DFT results

tetragonal V2NiGaN (P4/mmm, no. 123), using the Mn2NiGaN cell parameters by BLYP => electronic DOS in a window of about ±0.2 eV centered on the Fermi energy 0.581 states/eV per atom, maximum spin magnetic moment on a single atom 0.000 μ_B
tetragonal CaIn2Si2 (P4mm, no. 99), ε_[001] = +0.5%, uniaxial by DFT (PBEsol) => electronic DOS in a window of about ±0.2 eV centered on the Fermi energy 0.167 states/eV per atom, energy relative to the unstrained structure 0.047 meV per atom, σ (uniaxial, tension positive) 0.282 GPa
orthorhombic Fe2CoPt (Cmmm, no. 65), using the Fe2CoNi cell parameters by DFT (PBEsol) (remark: doubtful) => electronic DOS in a window of about ±0.2 eV centered on the Fermi energy 1.059 states/eV per atom, spin polarisation near the Fermi level -6.90 %
rhombohedral RuNiSi4 (R-3m, no. 166) by WC => electronic DOS in a window of about ±0.2 eV centered on the Fermi energy 0.350 states/eV per atom